DFT results

| crystal | case | method | remark | result |
|---|---|---|---|---|
| hydroxylated hexagonal La2O3(0001), with 10.0 OH per nm² | C atom (in C2H6AlO; bonded to 3 H and C) of the adsorbed product of the step O-AlEt2* + H2O → O-AlEt(OH)* + C2H6 (earlier: AlEt3 monomer binds at O-H and loses Et as C2H6), coverage 0.83 per nm² | HSE06 ΔSCF on r²SCAN+rVV10 geometries | its lab check passed, but had no case like this; one of several forms of this termination; the surface is metastable, as it has a lower form; the product may have lower forms; a little less sure, as it converged slowly | core-level C 1s binding energy (from the vacuum level of the adsorbate-free surface, calibrated to one measured line) 289.09 eV |
| Si(100)-(2×1), with one F on each dimer atom | C atom (bonded to 3 H and N; C-N 1.47 Å; one of 2 alike) of intact adsorbed Sn(NMe2)4, coverage 0.85 per nm² | PBEsol ΔSCF on r²SCAN+rVV10 geometries | its lab check passed, but had no case like this; at best metastable, as a reacted form is lower | core-level C 1s binding energy (from the vacuum level of the adsorbate-free surface, calibrated to one measured line) 291.56 eV |
| bare Cu(111) | C atom (bonded to 3 H and C; one of 2 alike) of intact adsorbed SiH3(NEt2), coverage 1.14 per nm² | RPBE ΔSCF on r²SCAN+rVV10 geometries | its lab check passed, but had no case like this; the hole is probably overscreened in this small cell | core-level C 1s binding energy (from the Fermi level, calibrated to one measured line) 284.87 eV |
| (101)-oriented α-cristobalite SiO2 with a single-silanol surface concentration of 4.9 × 10¹⁴ cm⁻² | C atom (in C13H17O4Zr; bonded to H, O and 2 C; one of 2 alike) of the adsorbed product of the step O-Zr(MeCp)2(OMe)* + O3 → O-Zr(MeCp)(OMe)(MeCpO3)* (earlier: Zr(MeCp)2Me(OMe) binds at O-H and loses Me as CH4), θ = 0.61 nm⁻² | r²SCAN ΔSCF on r²SCAN+rVV10 geometries | its lab check passed, but had no case like this; the product may have lower forms | core-level C 1s binding energy (from the vacuum level of the adsorbate-free surface, calibrated to one measured line) 292.17 eV |
| pristine NiSi(010) in the Pnma setting with b as the smallest lattice parameter | C atom (bonded to H and 2 C) of intact adsorbed Ru(EtCp)2, θ = 0.44 nm⁻² | RPBE ΔSCF on r²SCAN+rVV10 geometries | its lab check passed, but had no case like this; the thin slab distorts; the surface is metastable, as it has a lower form; partly dissociated, with a bond stretched by over 18% | core-level C 1s binding energy (from the Fermi level, calibrated to one measured line) 283.97 eV |
| Ir(111), with a quarter layer of O in fcc hollows (2×2) | C atom (in C7H9Ru; bonded to 3 C and Ru) of the adsorbed product of the step Ru(EtCp)2 → Ru(EtCp)* + EtCp*, coverage 0.98 per nm² | r²SCAN ΔSCF on r²SCAN+rVV10 geometries | its lab check passed, but had no case like this; the product may have lower forms | core-level C 1s binding energy (from the Fermi level, calibrated to one measured line) 284.66 eV |
| amorphous Ta2O5 with 4.7 OH groups/nm² | C atom (in C2H5Al; bonded to 2 H, C and Al) of the adsorbed product of the step O-H* + O-AlEt2* → (O)2AlEt* + C2H6 (earlier: AlEt3 monomer binds at O-H and loses Et as C2H6), θ = 0.79 nm⁻² | PBEsol ΔSCF on r²SCAN+rVV10 geometries | its lab check passed, but had no case like this; one small patch, and a learned potential made the glass; the surface is metastable, as it has a lower form; the product may have lower forms | core-level C 1s binding energy (from the vacuum level of the adsorbate-free surface, calibrated to one measured line) 288.28 eV |
| hydroxylated β-Ga2O3(010) at a terminal OH coverage of 5.8 nm⁻² and a bridging OH coverage of 5.8 nm⁻² | C atom (in C4H10GaO3; bonded to 2 H, C and Ga; C-C 1.54 Å, C-Ga 1.97 Å) of the adsorbed product of the step O-GaEt2* + O3 → O-GaEt(CH2CH2-OOOH)* (earlier: GaEt3 binds at O-H and loses Et as C2H6), θ = 0.73 nm⁻² | HSE06 ΔSCF on r²SCAN+rVV10 geometries | its lab check passed, but had no case like this; the product may have lower forms | core-level C 1s binding energy (from the vacuum level of the adsorbate-free surface, calibrated to one measured line) 288.60 eV |
| hydroxylated α-Al2O3(0001) surface with 15.3 bridging OH groups per nm² | C atom (in C4H10AlO2; bonded to 3 H and O) of the adsorbed product of the step O-AlMe(OiPr)* + H2O2 → O-Al(OMe)(OiPr)* + H2O (earlier: AlMe2(OiPr) monomer binds at O-H and loses Me as CH4), θ = 0.73 nm⁻² | r²SCAN ΔSCF on r²SCAN+rVV10 geometries | its lab check passed, but had no case like this; the product may have lower forms | core-level C 1s binding energy (from the vacuum level of the adsorbate-free surface, calibrated to one measured line) 290.24 eV |
| hydroxylated monoclinic ZrO2(-111), with 4.5 bridging OH per nm² | C atom (bonded to 2 H, C and Ga; C-C 1.53 Å, C-Ga 1.98 Å; one of 2 alike) of intact adsorbed GaEt3, coverage 0.75 per nm² | PBEsol ΔSCF on r²SCAN+rVV10 geometries | its lab check passed, but had no case like this; a bond of the surface opens | core-level C 1s binding energy (from the vacuum level of the adsorbate-free surface, calibrated to one measured line) 288.14 eV |
| clean TiN(100) surface | C atom (bonded to 2 H and 2 C) of intact adsorbed Si(nPr)(OMe)3, θ = 0.56 nm⁻² | RPBE ΔSCF on r²SCAN+rVV10 geometries | its lab check passed, but had no case like this; the hole is probably overscreened in this small cell | core-level C 1s binding energy (from the Fermi level, calibrated to one measured line) 286.06 eV |
| bare monoclinic HfO2(001) | C atom (in C4F4; bonded to 2 C, and to Hf of the surface) of reacted hexafluorobutadiene (split into C4F4 (on Hf and O) and 2 × F (on Hf)), coverage 0.95 per nm² | PBEsol ΔSCF on r²SCAN+rVV10 geometries | its lab check passed, but had no case like this; the surface is metastable, as it has a lower form; other products may be lower; less sure, as electrons probably drifted into a level that the hole pulls down | core-level C 1s binding energy (from the vacuum level of the adsorbate-free surface, calibrated to one measured line) 290.13 eV |